Simulation summary

When *CH2CNHCH → *CH2CNHC + *H over Ru(0001) is calculated with r2SCAN+rVV10//rev-vdW-DF2 (remark: the same calculation in rev-vdW-DF2 missed its lab check), the energy barrier for the surface reaction from the adsorbed initial state is 0.43 eV.
When the reaction MoO(acac)2(OH)* → MoO2(acac)2* + H* on Mo(321) (acac: acetylacetonate) is calculated with optB88-vdW//rev-vdW-DF2 (remark: the same calculation in rev-vdW-DF2 missed its lab check), the energy barrier for the surface reaction from the adsorbed initial state is 0.70 eV.